Formula, System, Theory, Remark, Result
bare W(110), "C atom (in C6H18HfN3; bonded to 3 H and N; one of 6 alike) of the adsorbed product of the step Hf(NMe2)4 → Hf(NMe2)3* + NMe2*, coverage 0.88 per nm²", r²SCAN ΔSCF on r²SCAN+rVV10 geometries, "its lab check passed, but had no case like this; the product may have lower forms", "core-level C 1s binding energy (from the Fermi level, calibrated to one measured line) 285.52 eV"
bare m-HfO2(-111) surface, "surface Hf atom (bonded to 6 O, and to F of the adsorbate; 1.0 Å below the adsorbate-free surface's top heavy atom; one of 3 alike) beside reacted NF3 (split into NO (with O from the slab, with no bond to the surface) and 3 × F (on Hf)), adsorbed at a surface density of 0.76 × 10¹⁴ per cm²", HSE06 ΔSCF on r²SCAN+rVV10 geometries, "its lab check passed, but had no case like this; other products may be lower; less sure for a transition metal in a compound", core-level Hf 4f7/2 binding-energy shift (relative to the substrate's own line) 0.17 eV
electron-induced dipolar dissociation of gaseous ZnH(CF3) into ZnH⁺ and CF3⁻, -, r²SCAN-D4//ωB97X-D3(BJ), not checked against measurements, thermochemical threshold energy at 0 K 9.52 eV
gas-phase dissociative ionization e⁻ + Cu(dmap) → Cu⁺ + dmap + 2 e⁻, dmap: 1-dimethylamino-2-propoxo, B2GP-PLYP-D3(BJ)//ωB97X-D3(BJ), not checked against measurements, thermochemical threshold energy at 0 K 11.09 eV